Q: What does LDA give for the In-Bi compound InBi2 (P6/mmm, no. 191) (+0.8% uniaxial strain along [1-100]) (remark: doubtful)?
A: The mean Fermi velocity is 10.20 10⁵ m/s.

Task: estimate the mTASK result for scandium silver selenide (ScAgSe2) (C2/m, no. 12).
Answer: hole mass (harmonic mean over directions) 0.380 m_e